CaCO in I4mm, (100) surface, 3.6 Å film; DFT-PBEsol; mean density of states in a window of roughly ±0.2 eV centred on EF 0.316 states/eV per atom
MoGeSi in Cmcm, (001) surface, 9.3 Å film; DFT-PBE; mean density of states in a window of roughly ±0.2 eV centred on EF 0.582 states/eV per atom
Fe₃CoNi₂ in C2/m, (010) surface, 5.4 Å film; DFT-PBE; mean density of states in a window of roughly ±0.2 eV centred on EF 1.125 states/eV per atom; spin polarization near the Fermi level -67.36 %; maximum atom-resolved spin moment 2.944 Bohr magnetons
tantalum (Ta) in Im-3m, (110) surface, 9.3 Å film; DFT-PBE; mean density of states in a window of roughly ±0.2 eV centred on EF 1.313 states/eV per atom
PtFe₃, film with its surfaces parallel to the (111) planes, about 8 Å thick, with Au for the outermost Pt; DFT-r2SCAN; mean density of states in a window of roughly ±0.2 eV centred on EF 1.048 states/eV per atom; spin polarization near the Fermi level -64.85 %; maximum atom-resolved spin moment 3.096 Bohr magnetons
L12 FeNi₃, (111) surface, 6.0 Å film; DFT-PBEsol; mean density of states in a window of roughly ±0.2 eV centred on EF 0.998 states/eV per atom; maximum atom-resolved spin moment 2.911 Bohr magnetons
WMoTe₄ in Pm, ultrathin sheet, 2 layers; PBE+D3(BJ); mean density of states in a window of roughly ±0.2 eV centred on EF 0.226 states/eV per atom
CoNi₆ in C2/m; DFT-PBEsol; mean density of states in a window of roughly ±0.2 eV centred on EF 1.336 states/eV per atom; spin polarization near the Fermi level -76.05 %; maximum atom-resolved spin moment 1.711 Bohr magnetons
HfGa2 in I41/amd, (001) surface, 6.3 Å film; vdW-DF-C09; mean density of states in a window of roughly ±0.2 eV centred on EF 0.404 states/eV per atom
IrPtGe₂ in Pmn2₁, (010) surface, 11.0 Å film; DFT (LDA); mean density of states in a window of roughly ±0.2 eV centred on EF 0.505 states/eV per atom
CoPd in Pmmm, (110) surface, 8.5 Å film; optB88-vdW; mean density of states in a window of roughly ±0.2 eV centred on EF 0.986 states/eV per atom; spin polarization near the Fermi level -62.01 %; maximum atom-resolved spin moment 1.893 Bohr magnetons
Pt₄Pd in C2/m, (100) surface, 8.0 Å film; PW91; mean density of states in a window of roughly ±0.2 eV centred on EF 1.746 states/eV per atom
zirconium cobalt hydride (ZrCoH₃) in Cmcm, (100) surface, 3.5 Å film; DFT-PBE; mean density of states in a window of roughly ±0.2 eV centred on EF 0.367 states/eV per atom; spin polarization near the Fermi level -12.88 %; maximum atom-resolved spin moment 1.157 Bohr magnetons
RuNi, film with its surfaces parallel to the (100) planes, about 8 Å thick ({111} on the underlying cubic axes); revPBE; mean density of states in a window of roughly ±0.2 eV centred on EF 1.421 states/eV per atom
WMnAs in P4/nmm; DFT-PBE; mean density of states in a window of roughly ±0.2 eV centred on EF 0.986 states/eV per atom; GH 37.54 GPa; VRH Young's modulus 106.2 GPa; C11 210.7 GPa; C12 199.2 GPa; C13 171.7 GPa
δ1-molybdenum mononitride, (11-20) surface, 10.0 Å film; DFT-PBEsol; mean density of states in a window of roughly ±0.2 eV centred on EF 0.541 states/eV per atom
hcp Ru in P63/mmc, (0001) surface, 12.7 Å film; MS2; mean density of states in a window of roughly ±0.2 eV centred on EF 0.976 states/eV per atom
LiMg2 in P63/mmc, (0001) surface, 15.1 Å film; DFT-PBE (remark: doubtful); mean density of states in a window of roughly ±0.2 eV centred on EF 0.494 states/eV per atom
tungsten (W), film with its surfaces parallel to the (110) planes, about 13 Å thick; DFT-PBEsol; mean density of states in a window of roughly ±0.2 eV centred on EF 0.620 states/eV per atom
B2 nickel monoaluminide, (110) surface, 8.1 Å film; DFT-PBEsol; mean density of states in a window of roughly ±0.2 eV centred on EF 0.511 states/eV per atom
rock salt tin antimonide, (001) surface, 15.5 Å film; DFT-PBEsol (remark: doubtful); mean density of states in a window of roughly ±0.2 eV centred on EF 0.554 states/eV per atom
AgSe, film with its surfaces parallel to the (110) planes, about 10 Å thick, with Te for the outermost Se; optB88-vdW; mean density of states in a window of roughly ±0.2 eV centred on EF 0.887 states/eV per atom
cadmium oxide (CdO) in Fm-3m, (110) surface, 5.0 Å film; BLYP; mean density of states in a window of roughly ±0.2 eV centred on EF 0.341 states/eV per atom
Ru₃Cu in P-6m2, (11-20) surface, 4.1 Å film; DFT-PBE; mean density of states in a window of roughly ±0.2 eV centred on EF 1.525 states/eV per atom
NbMoN₂ in P6₃/mmc, (11-20) surface, 7.2 Å film; DFT-PBEsol; mean density of states in a window of roughly ±0.2 eV centred on EF 0.607 states/eV per atom
HfZrC₂ in P4/mmm, (110) surface, 9.4 Å film; DFT-PBE; mean density of states in a window of roughly ±0.2 eV centred on EF 0.177 states/eV per atom
AuCuSnBi in P3m1, (11-20) surface, 8.9 Å film; DFT-PBEsol; mean density of states in a window of roughly ±0.2 eV centred on EF 0.442 states/eV per atom
NiSi2 in Fm-3m, (111) surface, 12.4 Å film; DFT-PBE; mean density of states in a window of roughly ±0.2 eV centred on EF 0.308 states/eV per atom
CoAl₃ in P4/mmm, (110) surface, 5.8 Å film; DFT-PBE (remark: doubtful); mean density of states in a window of roughly ±0.2 eV centred on EF 0.781 states/eV per atom
CuZnSe2 in R3m, (11-20) surface, 3.9 Å film; PBE+D3(BJ); mean density of states in a window of roughly ±0.2 eV centred on EF 0.820 states/eV per atom
L12 NbCo₃ in Pm-3m, (111) surface, 6.2 Å film; DFT-PBE; mean density of states in a window of roughly ±0.2 eV centred on EF 1.731 states/eV per atom
WMo₂ in C2/m, (010) surface, 4.4 Å film; DFT-PBEsol; mean density of states in a window of roughly ±0.2 eV centred on EF 1.054 states/eV per atom